Calculated properties

When a surface Co atom (bonded to 9 Co, and to Si of the adsorbate; level with the adsorbate-free surface's top heavy atom) beside the adsorbed product of the step SiCl4 → SiCl3* + Cl* on bare (0001)-oriented cobalt surface (surface concentration Γ = 1.19 nm⁻²) is calculated with PBEsol ΔSCF on r²SCAN+rVV10 geometries (remark: its lab check passed, but had no case like this; its calibration, in a metal, may not carry over; the product may have lower forms; about the mean of a spin-split line), the binding energy of the Co 2p3/2 photoemission line (zero at the Fermi level, calibrated using one measured line) is 778.36 eV.